compound & space group & case & functional & result \\
\hline
C20H10N4O2 & P-1 & at 1 GPa & r2SCAN+D3(BJ) & electron effective mass m* 1.77 mₑ \\
Ti4GeC2P & P-6m2 & -1% uniaxial strain along [11-20] & PBEsol & computed band-gap energy 0.00 eV \\
Ga3AlAs3Sb & R3m & +2.4% biaxial strain in the (0001) plane, other dimensions held & GFN1-xTB (tight binding) & E(ε) − E(0) 11.29 meV atom⁻¹; average in-plane stress (tensile positive) 2.887 GPa \\
RbMgCuTe2 & I-4m2 & +3% uniaxial strain along [110] & r2SCAN & electron effective mass m* 0.20 mₑ \\